DFT results

Crystal  Case  Functional  Remark  Result
Cu on Al sites at the coincidence-matched interface of N-terminated wurtzite AlN(000-1) with NiAl(110)  1 solute per 0.93 nm², 8:11 surface unit cell match, twist angle 12.4°, AlN strain 3.7% and -2.7%  RPBE  not checked against measurements; an idealized interface, with no sites tried inside the AlN  impurity segregation energy at the most favourable site with respect to a substitutional lattice site in bulk NiAl (negative = exothermic) -0.29 eV
titanium on Al sites in the NiAl(110) / Si-terminated 3C-SiC(111) coincidence interface  solute on the most compressed Al site, one per 1.16 nm², 10:14 cell match, 10.9° rotation, SiC strain 1.4% and -0.6%  DFT (r2SCAN)  not checked against measurements; an idealized interface, with no sites tried inside the SiC  solute segregation energy, referenced to a substitutional site in bulk NiAl (negative values favour segregation) -0.14 eV
NiAl (CsCl prototype), Σ5 (210)[001] symmetric tilt GB, W on Ni site  Ni substitutional site, 0.3 Å off the boundary plane, 1 solute/0.73 nm²  DFT (r2SCAN)  not checked against measurements  solute segregation energy, referenced to a substitutional site in bulk NiAl (negative values favour segregation) -0.23 eV